(100)-oriented In$_3$Ni$_7$ surface (space group C2/m), 19.5 Å film
functional: r2SCAN
electronic density of states near the Fermi level (within about 0.2 eV): 0.941 states/eV per atom

(10$\bar{1}$0)-oriented Nb$_2$TiC surface (space group P6$_3$/mmc), 8.0 Å film
functional: HISS
electronic density of states near the Fermi level (within about 0.2 eV): 0.523 states/eV per atom

Rh$_3$Mn$_2$Ge (space group P$\bar{3}$m1)
functional: BEEF-vdW
electronic density of states near the Fermi level (within about 0.2 eV): 0.257 states/eV per atom
spin polarization ratio near the Fermi energy: 77.48 %
maximum local spin moment: 3.655 Bohr magnetons

HfTiNi2, (11-20) film, about 8 Å thick (on the ordered crystal's own axes), with Pt for the outermost Ni
functional: PBEsol
electronic density of states near the Fermi level (within about 0.2 eV): 0.922 states/eV per atom